Task: estimate the scalar-relativistic Hartree-Fock result for a single gas-phase pair of neutral Si and V atoms (lowest electronic state found, relative to the separate atoms) (remark: not checked against measurements).
Answer: interaction energy ΔE$_{int}$ at 0.15 Å 11091.4 eV, interaction energy ΔE$_{int}$ at 0.2 Å 6344.5 eV, interaction energy ΔE$_{int}$ at 0.25 Å 4030.9 eV, interaction energy ΔE$_{int}$ at 0.3 Å 2746.3 eV, interaction energy ΔE$_{int}$ at 0.35 Å 1868.8 eV and interaction energy ΔE$_{int}$ at 0.4 Å 1306.9 eV

Q: What does r2SCAN give for an O atom (bonded to 2 In, 1 Ga and 1 Zn at 1.84 to 2.25 Å) in amorphous oxide with a metal composition of In:Ga:Zn = 2:1:1 (defect-free, quenched sample 2) (remark: such values missed their lab check; a learned potential made the glass; the sign means little, as η is near 1)?
A: The C_Q(¹⁷O) is -3.00 MHz and the asymmetry parameter η of the electric field gradient tensor is 0.91.

Task: estimate the PBEsol + dilute-defect thermodynamics result for the V$_{\mathrm{Al}}$ defect in HfAl$_3$ [No. 139] (site of multiplicity 4 and symmetry -4m2, D022 structure) (remark: the same calculation in r2SCAN missed its lab check on diffusion in compounds).
Answer: effective formation energy at 300 °C in the stoichiometric crystal 2.65 eV, effective defect formation energy E$_f$,eff from the local Arrhenius slope of concentration at 300 °C, off-stoichiometric with 0.2 at.% excess Al 3.13 eV and effective defect formation energy E$_f$,eff from the local Arrhenius slope of concentration at 300 °C, off-stoichiometric with 0.2 at.% excess Hf 2.38 eV

Q: What does r2SCAN+rVV10 give for antipolar orthorhombic Pbca HfO$_2$ with a scandium cation fraction of 6.25% and a compensating oxygen-vacancy concentration of 1.56% of O sites (clamped to the polar phase's (001) plane at -3% biaxial strain, in its own lowest orientation, one quasi-random Hf30Sc2O63 cell)?
A: The V/N$_{cation}$ is 32.45 Å^3 and the half the trace of the in-plane stress tensor (tensile positive) is -4.4 GPa.

Task: estimate the rev-vdW-DF2 result for the reaction MoO2Cl2* + Si* → MoO2Cl* + SiCl* on Si-terminated hexagonal MoSi2(10-11).
Answer: breaking Mo-Cl bond distance at the TS 2.63 Å, d(Cl–Si) at the transition state for the incipient bond 2.50 Å, imaginary frequency of the transition state (magnitude, rigid slab) 67 1/cm, q$_{Bader}$(ads) at the TS -2.02 e and ZPE correction to the forward barrier -0.02 eV

Q: What does HSE06+rVV10 on r2SCAN+rVV10 geometries give for one Co atom on free-standing monolayer h-BN with a single B vacancy, at 4% biaxial tension (remark: the same calculation in r2SCAN+rVV10 missed its lab check)?
A: The adsorption energy at the most stable site, relative to the isolated atom (positive = bound) is 8.30 eV and the relative energy of the deepest site (zero: adatom on pristine sheet) is -7.91 eV.

Task: estimate the PBE0-D3(BJ) result for the gas-phase reaction InH2(OiPr) → InH + iPrOH (remark: not checked against measurements).
Answer: ΔrH(298 K) 38.7 kJ mol⁻¹ and entropy of reaction, ΔS$_{rxn}$ (T = 298 K, P = 1 bar) 138 J/(mol K)

Task: estimate the PBEsol + Landauer transport result for interstitial C at the (211) twin boundary in θ-CuAl2 (1.36 solute atoms per nm²) (remark: the same calculation in r2SCAN missed its lab check on pure metals' clean boundaries; may include another fault beside the boundary; may not be converged).
Answer: segregation-induced change in GB specific resistance 0.1 fΩ m², RA 0.967 fΩ m², average reflection probability R 48.8 % and ballistic Landauer conductance per unit area 0.5049 ×10¹⁵ S/m²

Q: What does r2SCAN give for Sc solute atom at an Zn lattice site near the I1 SF on (0001) of ZnO [No. 186] (charge +1)?
A: The Q$_{Bader}$(Sc), site nearest the fault plane is 2.02 e, the nearest-neighbor distance of Sc on the site nearest the fault plane is 1.987 Å, the scandium Bader net charge away from the fault (bulk-like site) is 2.03 e and the shortest bond length of Sc in the bulk-like region away from the fault is 1.988 Å.

Q: What does rev-vdW-DF2//r2SCAN+rVV10 give for the reaction [S]* + Mo(C6H6)2 → [S]Mo(C6H6)* + C6H6 at a full inhibitor layer of butanethiol (bound by BuSH → C4H9* + S* + ½ H2; 2.7 per nm²) on bare tungsten(110) (1.48 nm² cell) (remark: not checked against measurements; a structure isn't fully relaxed)?
A: The reaction energy between isolated reactants and isolated products is 1.33 eV.

Task: estimate the r2SCAN result for an O atom (bonded to 1 Ga and 2 Zn at 1.81 to 1.93 Å) in a-Ga-Zn-O (cation ratio Ga:Zn = 1:5) (defect-free, quenched sample 1) (remark: such values missed their lab check; a learned potential made the glass).
Answer: C_Q(¹⁷O) 3.86 MHz and asymmetry parameter η of the electric field gradient tensor 0.66

Q: What does r2SCAN give for an unsupported (100) film with a thickness of 1.1 nm, made of Mo [No. 229] (7 atomic layers, with 10.1 N atoms/nm² adsorbed in an ordered layer on the top face) (remark: not checked against measurements; magnetic here, unlike the bulk, perhaps spuriously)?
A: The nitrogen adsorption energy ΔE$_{ads}$ per adatom (referenced to ½ N$_2$, negative if favorable, without zero-point correction) is -2.07 eV.